ωB97X-D3(BJ) predicts that the transition state of the gas-phase ligand exchange Rh(acac)(cod) + BCl3 → Rh(cod)Cl + BCl2OC(CH3)(CHC(CH3)(O)) (singlet path, step 1 of 2; acac: acetylacetonate, cod: 1,5-cyclooctadiene) has a Rh–O distance (bond broken in the reaction) of 2.08 Å, a Mayer bond order of the Rh–O bond broken in the reaction of 0.59, a B–Cl distance (bond broken in the reaction) of 1.76 Å, a Mayer bond order of the B–Cl bond broken in the reaction of 1.23, a Rh–Cl distance (bond formed in the reaction) of 3.18 Å and a MBO of the Rh–Cl bond that forms in the reaction of 0.08.